{"formula": "CHCHCHCH + O → CHCHCHC + OH reaction with all species adsorbed on Mo(110)", "xc": "rev-vdW-DF2", "carbon-hydrogen distance in the activated complex (bond being broken) [Å]": 1.57, "TS H···O distance (bond formation) [Å]": 1.22, "imaginary frequency of the transition state (magnitude, rigid slab) [cm^-1]": 1432, "net Bader charge on the adsorbate in the activated complex [e]": -2.40, "ΔE_ZPE‡ for the forward reaction [eV]": -0.10}
{"formula": "reaction Ru(CH2CHCHCH2)(PhEt)* → Ru(cyclo[C(CH2CH2)CHCHCHCHCH])(CH2CHCHCH2)* + H* on Ru(10-15)", "case": "PhEt: ethylbenzene", "xc": "rev-vdW-DF2", "remark": "DFT didn't follow the whole path; further bonds break past the saddle", "carbon-hydrogen distance in the activated complex (bond being broken) [Å]": 1.57, "imaginary frequency of the transition state (magnitude, rigid slab) [cm^-1]": 876, "net Bader charge on the adsorbate in the activated complex [e]": -0.81, "ΔE_ZPE‡ for the forward reaction [eV]": -0.21}